Simulation summary

## Sc2MoGa3 in R-3m
GGA-PBEsol results
bulk modulus B_0: 117 GPa

## AuPbBi in F-43m
MACE-MPA-0 (machine-learned potential) results
average volume per atom: 29.6 Å^3/atom

## B2 Hf2 W1 in P4/mbm
PET-MAD-S 1.6 (machine-learned potential) results
formation energy: -0.66 eV per atom

## ordered In₀.₅Ga₀.₅Se in P3m1, +1.5% shear strain between [11-20] and [0001]
PET-OMat-S+D3(BJ) (machine-learned potential) results
lowest zone-centre optic mode frequency (negative when imaginary): 18.91 cm-1

## Ge1 Pb1 Pt2 Ti2 in R3m
r²SCAN results
D_calc: 11.07 g/cm³
mean nearest-neighbor separation: 2.578 Å
cell length a: 4.305 Å
lattice parameter c: 21.48 Å
mean Pb-site bond distance (CN = 4): 2.722 Å

## Ga1 Hf1 Pt2 in P6₃/mmc, -0.75% biaxial strain in the (11-20) plane
HISS results
average volume per atom: 16.7 Å^3/atom

## C1 Nb2 in P3̄m1, +0.8% biaxial strain in the (10-10) plane
SevenNet-0 (machine-learned potential) results
remark: without LO-TO splitting
highest-frequency Γ mode without LO–TO splitting: 529 cm-1

## Cd1 Sc1 Y1 in I4mm
r²SCAN results
remark: doubtful
basal-plane ρ_e-ph at 300 K: 120.3 μΩ·cm
ρ_c (phonon-limited, 300 K): 163.7 μΩ·cm
total EPC strength λ: 1.270
300 K electron mean free path: 1.488 nm

## CuAu-ordered InGaSb2 in P-4m2, 1 + 1 superlattice
PET-OMAD-S+D3(BJ) (machine-learned potential) results
average volume per atom: 30.3 Å^3/atom

## I4 Li1 Rb2 Tl1 in P2/m
LDA results
hole effective mass (harmonic mean over directions): 0.806 mₑ
Hill-averaged shear modulus G_H: 7.65 GPa
E_Hill: 20.14 GPa
ν_VRH: 0.317
polycrystalline longitudinal sound velocity: 2.430 km/s

## chalcopyrite CuAlS₂, +3% biaxial strain in the (110) plane, other dimensions held
GGA-PBEsol results
ΔE vs. the undeformed cell: 20.12 meV atom⁻¹
direction-averaged in-plane stress σ_ip (positive for tension): 5.580 GPa

## In1 La1 Sr1 Zn3 in P3m1
PBEsol+SOC results
DOS near E_F (about ±0.2 eV): 0.742 states/eV per atom